At the r²SCAN molecular dynamics level, the recoil ejection of AlF from the surface of fluorinated α-Al2O3(0001), with 5.1 terminal F and 5.1 bridging F per nm² (kick along the outward normal to the group AlF as a whole with ligands that it shared with its neighbours, which has 5 Al-O and 2 F-Al bonds to the surface and whose Al lies 3.24 Å below the highest atom, 1.37 nm² cell at 0 K, one trajectory after a recoil of 33.07 eV) shows a potential energy change at 4.61 fs of 2.55 eV, a potential energy change at 9.43 fs of 5.50 eV, a potential energy change at 13.72 fs of 7.30 eV, a potential energy change at 19.09 fs of 8.26 eV, a potential energy change at 24.79 fs of 9.13 eV and a potential energy change at 31.21 fs of 10.20 eV.

According to DD-PBE0 on r²SCAN geometries, one Ag interstitial in hydrogenated amorphous silicon carbide, a-SiC:H, at 42% H (total charge -1, E$_{F}$ halfway between the band edges, sample mean over cells with the metal at each cell's lowest-energy site) (remark: not checked against measurements; the glass is a bond-switching model) has a solution energy relative to a free silver atom of -0.19 eV.

At the RPBE ΔSCF on r²SCAN+rVV10 geometries level, a surface W atom (bonded to 10 W, and to N of the adsorbate; 0.1 Å above the adsorbate-free surface's top heavy atom; one of 4 alike) beside the adsorbed product of the step N2H4 → NH2* + NH2* (N2H4 dissociates at its N-N bond) on bare W(110) slab (at a coverage of 0.88/nm²) (remark: its lab check passed, but had no case like this; the product may have lower forms) shows a W 4f7/2 BE (vs. E$_{F}$, one-point calibration to experiment) of 31.21 eV and a W 4f7/2 core-level shift with respect to the substrate line of -0.18 eV.

According to HSE06 on r²SCAN geometries, a Zn atom (bonded to 4 O; 2.45 Å from the defect) at interstitial H (charge -1; as a hydroxyl; nearest metals Zn at 2.4 Å, In at 2.4 Å, Zn at 2.4 Å, In at 2.5 Å and Zn at 2.9 Å) in amorphous 5:1:6 indium-gallium-zinc oxide (remark: such values missed their lab check; a learned potential made the glass; the structure isn't a minimum in HSE06; it may ionize in a larger cell; metals trap two of the electrons, and in HSE06 such forms are almost never as stable as charge +1) has a ⁶⁷Zn C_Q of 27.8 MHz.

According to RPBE on r²SCAN geometries, the recoil ejection of F from the surface of AlN(0001) carrying 3 F per 4 outermost Al (F recoil perpendicular to and away from the surface, outermost site, 1 F–Al surface bond, cell area 1.00 nm², 0 K) (remark: not checked against measurements) has an energy to remove a neutral F atom to infinity without relaxation of 6.68 eV.

At the one-shot HSE06 on r²SCAN+rVV10 orbitals and geometries level, a freestanding (110)-oriented rutile TiO$_{2}$ (P42/mnm) film 6 cation layers thick (unpassivated slab, 2×1 in-plane supercell, 1 Mg in place of Ti and 1 missing O per 38 Å², dopants in the second cation plane) (remark: not checked against measurements; one-shot gaps come out too wide in this compound; the k-mesh can miss a band edge) shows an electron affinity (EA) at the face closest to the dopants of 3.84 eV, an E$_{vac}$ − E$_{CBM}$ at the far surface of 4.59 eV and a calculated bandgap energy (counting any surface states) of 3.68 eV.

According to r²SCAN on r²SCAN+rVV10 geometries, Ge_In-substituted γ-InSe (R3m) at an Ge fraction of 2% on the In site, 3.4×10²⁰ cm⁻³ (bulk, neutral dopants in a periodic supercell, site with 3 Se and 1 In neighbors above the layer midplane (along z), pristine r2SCAN+rVV10 lattice constants, 3m site symmetry, SOC neglected) (remark: not checked against measurements; another form is close in energy, and other methods may prefer it; its carriers are neither clearly free nor bound; the conduction band edge is ill-defined) has a ΔE on doping (lowest sublevel of the split CB edge, majority spin) of -0.263 eV, a spectral weight of the lowest level arising from conduction-band-edge splitting in the majority-spin channel of 54 %, a doping-induced conduction band edge shift ΔE$_{c}$ for the second split level from the bottom (majority spin) of 0.220 eV and a spectral weight of the second-lowest component of the split conduction band edge, spin majority of 45 %.

At the LAK on r²SCAN geometries level, an In atom (bonded to 5 O; 2.51 Å from the defect) at an O vacancy (charge +2; the missing O was bonded to 3 In and 1 Zn; nearest metals Zn at 2.1 Å, In at 2.4 Å, In at 2.5 Å, In at 3.0 Å and Zn at 3.7 Å) in a-In-Zn-O (cation ratio In:Zn = 2:1) (remark: such values missed their lab check, which had only other elements; a learned potential made the glass; includes a lasting rearrangement of the glass) shows a C_Q(¹¹⁵In) of -385 MHz.

At the DFT (r2SCAN) level, an O atom (bonded to 2 In and 2 Zn at 1.93 to 2.26 Å) in a-In-Zn-O (cation ratio In:Zn = 1:2) (undefected host, quenched structure no. 5) (remark: such values missed their lab check; a learned potential made the glass) shows a ¹⁷O quadrupole coupling C_Q (eQV_zz/h) of 2.69 MHz and a η$_{Q}$ of 0.63.

At the PBE0-D3(BJ)/SMD//B3LYP-D4 level, the splitting of Si(CH$_{3}$)$_{2}$(NH$_{2}$)-NHSiH$_{3}$ (model cluster for SiCN) at its Si–N bond by aqueous HF with two etchant molecules taking part (3 extra explicit H2O, [preassociated etchant] = 1 M, associative mechanism) (remark: this method missed its lab check; the change with temperature is unreliable; ωB97M-V's Si-N barriers are far below those from measured etch rates) shows a base-10 logarithm of the per-bond Eyring rate in s⁻¹ at 80 °C and a pre-associated etchant concentration of 1 mol L⁻¹ of 7.0.

At the HSE06 on r²SCAN geometries level, an O atom (bonded to 4 Zn; 3.36 Å from the defect) at an O vacancy with one H 2.2 Å away (charge -1; as H on metal; the missing O was bonded to 4 Zn; the metals nearest to the vacant site are Zn at 1.6 Å, Zn at 1.6 Å, Zn at 1.9 Å, Zn at 2.3 Å and Zn at 3.4 Å) in a-In-Zn-O (cation ratio In:Zn = 1:5) (remark: such values missed their lab check; a learned potential made the glass; it may ionize in a larger cell; metals trap two of the electrons, and in HSE06 such forms are almost never as stable as charge +1) shows a ¹⁷O quadrupole coupling C_Q (eQV_zz/h) of -1.68 MHz.

According to PBEsol on HSE06 geometries, an O vacancy with added H (charge 0; spin moment 1 μB; 1.6 Å into the amorphous SiO2 from the interface at the Si face (0001) of 4H-SiC; nearest its centre are Si at 0.7 Å, O at 1.5 Å and O at 1.5 Å) in a stack of SiO$_{2}$/4H-SiC structure (polar faces) after nitridation (remark: atoms' shifts narrowly missed their lab check; one small model of the interface; a lower structure may be missing) has a defect-induced initial-state ΔE$_{B}$(Si 2p) for one atom at a distance of 0.7 Å from the defect center of -0.49 eV, a defect-induced initial-state O 1s binding-energy shift for one atom 1.5 Å from the defect center (lower-valued of 2 site types at that distance) of -0.20 eV, an initial-state O 1s core-level shift (CLS) in binding energy due to the defect for a single atom at 1.5 Å from its centre (higher in value of 2 inequivalent sites there) of -0.01 eV, a defect-induced initial-state ΔE$_{B}$(N 1s) for one atom at a distance of 1.8 Å from the defect center of -0.03 eV, a defect-induced initial-state ΔE$_{B}$(Si 2p) for one atom at a distance of 2.8 Å from the defect center of -0.02 eV and a defect-induced initial-state ΔE$_{B}$(Si 2p) for one atom at a distance of 3.0 Å from the defect center of -0.08 eV.

At the ωB97M-V//ωB97X-D3(BJ) level, the gas-phase dissociation SiCpH2⁻ → SiCpH⁻ (rearranged) + H (remark: not checked against measurements) shows a D(0 K) of 3.31 eV.

According to LDA on r²SCAN+rVV10 geometries, an unsupported 6-cation-layer Hf$_{0.5}$Zr$_{0.5}$O$_{2}$ (010) slab cleaved from the antipolar Pbca phase (orientation given in the axes of a 10.0 × 5.2 × 5.1 Å cell, Hf planes alternating with Zr planes, both faces clean) (remark: not checked against measurements; it may have no barrier to the lower form; only metastable) has a surface formation energy (mean of both faces) of 1.93 J m-2, an energy with respect to the bulk monoclinic (P21/c) phase of 536.7 meV per cation and a magnitude of the vacuum-level step across the film of 0.82 eV.

According to rev-vdW-DF2, the reaction Ru(C2H5)Cp(CO)2* → RuCp(CO)2* + C2H5* on Ru(10-15) precovered with 8.9 CO per nm² (slab area 1.69 × 10⁻¹⁴ cm² per cell) (remark: this method missed its lab check on clean surfaces' barriers; the barrier may be far too high, as the path may not begin at the reactant's lowest pose) has a barrier height from the adsorbed reactant to the transition state of 1.00 eV.

At the RPBE//rev-vdW-DF2 level, the reaction Al(CH3CH(CH2)CH3)3* → Al(CH3CH(CH2)CH3)2* + CH3CH(CH2)CH3* on Al-terminated θ-CuAl2(001) precovered with 1.1 iPr-amd per nm² (1.83 nm² cell, iPr-amd: N,N'-diisopropylacetamidinate) (remark: an adsorbed state may be short-lived; the layer rearranges into a higher form than its reference, and a lower one may exist; the barrier may be far too high, as the top wasn't joined to the reactant; no saddle, as the path falls straight to the products; the reactant is unbound in this method, so this means little) shows a barrier along the proposed path, relative to the adsorbed reactant of 1.39 eV.

At the ωB97M-V/C-PCM//B3LYP-D4 level, aqueous-phase OH⁻ attack cleaving the Zr–N linkage of the ZrF$_{3}$-NH$_{2}$ cluster representing an oxidized zirconium nitride surface (explicit solvation by 3 extra waters, 1 molar etchant, hydrolytic mechanism) (remark: this method missed its lab check; the change with temperature is unreliable; the metal has fewer neighbors than in many solids, so may react far more easily than its film; the metal may hold too few waters; ωB97M-V's barriers on metals are below measured ones) shows a log10 k (Eyring, per bond, k in s⁻¹, 80 °C, 1 M etchant) of 3.9.

According to PBEsol on HSE06 geometries, V$_{\mathrm{B}}$–C$_{\mathrm{N}}$ in h-BN (at the measured lattice, charge -1, spin 1/2, about C1 symmetry, nucleus: B with 2 N at 1.40 to 1.45 Å and 1 C at 1.56 Å, 1.56 Å from the atom with the most spin) (remark: a lower, rearranged state exists) has a ¹¹B Fermi contact term A$_{iso}$ of -12.9 MHz, a ¹¹B anisotropic hyperfine constant b (A∥ = a + 2b) of 3.56 MHz, an e²qQ/h for ¹¹B of 3.68 MHz and a spin-up minus spin-down electron count in the atom's Voronoi cell of 0.072 electrons.

According to ωB97M-V/SMD//B3LYP-D4, the aqueous oxidation of the Si-H bond of SiH$_{2}$(SiH$_{3}$)-H (a cluster model of silicon) by H$_{2}$O$_{2}$ with HF (stepwise oxidation mechanism, with 3 additional explicit waters, etchant as a preformed complex at 1 M) (remark: this method missed its lab check; the change with temperature is unreliable) has a Gibbs free energy barrier at 80 °C (largest rise from the reactants or any preceding minimum) of 148.3 kJ mol⁻¹ and a base-10 logarithm of the per-bond Eyring rate in s⁻¹ at 80 °C and a pre-associated etchant concentration of 1 mol L⁻¹ of -9.1.

At the PW6B95-D3(BJ)//ωB97X-D3(BJ) level, the gas-phase reaction Al(CH$_{3}$)$_{3}$ + CH$_{3}$SH → Al(CH$_{3}$S)(CH$_{3}$)$_{2}$ + CH$_{4}$ (remark: the same calculation in ωB97M-V missed its lab check on activation energies) shows a Δ‡H at 298 K (singlet PES, referenced to separated reactants) of 8.4 kJ mol⁻¹.

According to DFT (r2SCAN), N$_{\mathrm{S}}$–F$_{\mathrm{S}}$ in molybdenite (MoS$_{2}$) in P6$_{3}$/mmc (2H polytype, at the measured lattice, charge -1, Cs symmetry, atom: the defect's F, with 3 Mo and 1 N as neighbours) has an on-site force constant along the stiffest axis (all other atoms fixed) of 10.5 eV/Å², a middle eigenvalue of the on-site force-constant matrix with all other atoms held fixed of 4.32 eV/Å² and a self-force constant along the softest principal axis with the rest of the lattice frozen of 3.58 eV/Å².

At the HSE06 on r²SCAN+rVV10 geometries level, polar orthorhombic (Pca21) ZrO$_{2}$ with La on 6.25% of the cation sites and compensating vacancies on 1.56% of the O sites ((111) thin film under +2% biaxial strain, one quasirandom Zr$_{30}$La$_{2}$O$_{63}$ supercell) (remark: not checked against measurements) shows a calculated bandgap energy (counting any defect levels) of 4.94 eV.

According to PBEsol ΔSCF on r²SCAN+rVV10 geometries, a Cl atom (bonded to Ir of the surface; one of 4 alike) of intact adsorbed SnCl4 on bare Ir(111) (coverage 0.98 per nm²) (remark: its lab check passed, but had no case like this; partly dissociated, with a bond stretched by over 18%; at best metastable, as a reacted form is lower) has a Cl 2p3/2 BE (vs. E$_{F}$, one-point calibration to experiment) of 197.63 eV.

According to PBEsol ΔSCF on r²SCAN+rVV10 geometries, a Zr atom (bonded to 4 Cl, and to N of the surface) of intact adsorbed ZrCl4 on amorphous Si$_{3}$N$_{4}$ slab with 4.3 F/nm² and 4.3 NH/nm² on its surface (at a coverage of 0.86/nm²) (remark: its lab check passed, but had no case like this; one small patch, and a learned potential made the glass; the surface is metastable, as it has a lower form; its calibration, in a metal, may not carry over; less sure for a transition metal in a compound) has a binding energy E$_{b}$ of the zirconium 3d5/2 level with respect to the vacuum level of the surface without adsorbates (calibrated to one measured line) of 187.01 eV.